Computed values

Task: estimate the r2SCAN+rVV10 result for the etch step (*Ge)2(*GeH)GeBr + Br2(g) → (*Ge)2GeBr2 + *GeHBr (Br2 breaking the Ge-Ge dimer bond) on Ge(100)-(2×1), with one H on each dimer atom (1.28 nm² cell).
Answer: zero-point energy correction to the adsorption energy prior to reaction 0.01 eV and zero-point energy correction to the reaction energy relative to the separated reactants 0.03 eV

Task: estimate the r2SCAN+rVV10 result for the etch step (*O)SiCl3 + HCl(g) → *OH + SiCl4(g) (HCl breaking the last Si-O back bond; once the site has reacted with 2 HCl) on amorphous SiO2 with a surface OH density of 4.1 nm⁻² (at the Si that starts bonded to O at 1.61, Cl at 2.01, Cl at 2.03 and Cl at 2.04 Å, whose 1.61 Å bond breaks, 1.45 nm² cell) (remark: one patch of a glass that a learned potential made; one site of one small amorphous model; the surface is metastable, as it has a lower form).
Answer: zero-point energy correction to the adsorption energy prior to reaction 0.05 eV and zero-point vibrational energy (ZPVE) correction to the reaction energy, with reactants and products at infinite separation 0.11 eV

Task: estimate the r2SCAN+rVV10 result for the reaction O-SnI3* + H2O → O-SnI2(OH)* + HI (co-reactant's ligand exchange; following O-H* + SnI4 → O-SnI3* + HI; the grafted Sn is bonded to one O and one OH of the surface) on hydroxylated rutile SnO2(110), with 4.7 terminal OH and 4.7 bridging OH per nm² (1.29 nm² cell) (remark: sensitive to the slab's thickness).
Answer: ZPE correction to the pre-reaction adsorption energy 0.10 eV and ΔE_ZPE of reaction, separated products minus separated reactants -0.08 eV

Q: What does r2SCAN+rVV10 give for the reaction O-H* + La(iPrCp)3 → O-La(iPrCp)2* + iPrCpH (first ligand exchange) on hexagonal La2O3(0001) hydroxylated to 10.0 OH/nm² (1.20 nm² cell)?
A: The ZPE correction to the adsorption energy of the unreacted adsorbed state is -0.03 eV and the ZPE contribution to the overall reaction energy, with reactants and products both at infinite separation is 0.01 eV.

Task: estimate the r2SCAN+rVV10 result for the etch step CF3I(g) → CF3 (on 1 O) + I (on 1 Al), with the surface's O-Al and O-Al formed (CF3I breaking its C-I bond) on bare α-Al2O3(0001) slab (1.37 nm² cell).
Answer: zero-point energy correction to the adsorption energy prior to reaction 0.01 eV and zero-point energy correction to the reaction energy relative to the separated reactants 0.05 eV

Task: estimate the r2SCAN+rVV10 result for the etch step (*Si)(*SiH)2SiBr + Br2(g) → (*Si)(*SiH)SiBr2 + *SiHBr (Br2 breaking the Si-Si chain bond) on H-Si(110) surface with each top Si atom singly terminated (1.25 nm² cell).
Answer: zero-point energy correction to the adsorption energy prior to reaction 0.01 eV

Q: What does r2SCAN+rVV10 give for the etch step *TiBr + HBr(g) → *TiBr-Br + H (on 1 O) (HBr splitting its H-Br bond; once the site has reacted with 1 HBr) on tetragonal SrTiO3(001) (clean, TiO2-terminated) (1.21 nm² cell)?
A: The ZPE correction to the adsorption energy before reaction is 0.04 eV.

Q: What does r2SCAN+rVV10 give for the etch step *Cu + *OH + HBr(g) → *Cu-Br + H2O(g) (HBr turning OH into H2O; once the site has reacted with 1 HBr) on pristine Cu2O(111) (1.24 nm² cell) (remark: the surface is metastable, as it has a lower form)?
A: The zero-point energy correction to the adsorption energy prior to reaction is 0 eV and the zero-point vibrational energy (ZPVE) correction to the reaction energy, with reactants and products at infinite separation is 0.04 eV.

Q: What does r2SCAN+rVV10 give for the reaction ZnEt2 → ZnEt* + Et* (dissociative adsorption) on m-WO3(001) (clean) (1.08 nm² cell) (remark: crowded by its periodic images)?
A: The ZPE correction to the adsorption energy of the unreacted adsorbed state is 0.02 eV.

Q: What does r2SCAN+rVV10 give for the reaction Zn(C2H5)2(g) → ZnC2H5* + C2H5* (dissociative adsorption; ZnC2H5 goes to the P atom and C2H5 to the Ga atom) at the two atoms of one dimer (bare Ga and bare P) on clean GaP(001)-(2×4) mixed-dimer reconstruction (2.36 nm² cell)?
A: The ZPE correction to the pre-reaction adsorption energy is -0.01 eV and the ZPE correction to the reaction energy, separated reactants to product is 0.02 eV.

Task: estimate the r2SCAN+rVV10 result for the ligand transfer F* + B(CH3)3 → CH3* + BF(CH3)2, which hands CH3 to a top Li atom (originally bonded to 5 F) on (100) LiF surface (1.18 nm² cell).
Answer: ZPE correction to the adsorption energy before reaction 0 eV

Task: estimate the r2SCAN+rVV10 result for the etch step NF3(g) → 3 F (each on 1 Si) + N (on 1 N), with the surface's Si-N parted, and Si-N and Si-N formed (NF3 breaking its N-F bond) on uncovered (0001) surface of beta-phase Si3N4 (1.50 nm² cell) (remark: the surface is metastable, as it has a lower form).
Answer: zero-point energy correction to the adsorption energy prior to reaction 0.07 eV and zero-point energy correction to the reaction energy relative to the separated reactants 0.05 eV

Task: estimate the r2SCAN+rVV10 result for the etch step CCl4(g) → CCl3 (near the surface, with no covalent bond to it) + Cl (on 2 Zr), where the CCl3 is held as a cation (CCl4 breaking its C-Cl bond) on bare (001) surface of monoclinic ZrO2 (1.07 nm² cell) (remark: the surface is metastable, as it has a lower form).
Answer: ZPE correction to the adsorption energy before reaction 0.01 eV and ZPE correction to the reaction energy (separated reactants → product) 0.02 eV

Q: What does r2SCAN+rVV10 give for the ligand transfer F* + AlCl(CH3)2 → Cl* + AlF(CH3)2, which hands Cl to a top La atom (originally bonded to 9 F; already with 2 Cl in place of as many F) on (0001) LaF3 surface (1.33 nm² cell)?
A: The ZPE correction to the adsorption energy before reaction is 0.06 eV and the ZPE(separated products) − ZPE(separated reactants) is 0.01 eV.

Q: What does r2SCAN+rVV10 give for the reaction O-H* + WF6 → O-WF5* + HF (first ligand exchange) on bixbyite Y2O3(111) with a bridging hydroxyl coverage of 3.1 OH/nm² (1.94 nm² cell) (remark: a more strongly bound state lies off this path)?
A: The ZPE correction to the adsorption energy of the unreacted adsorbed state is 0.06 eV.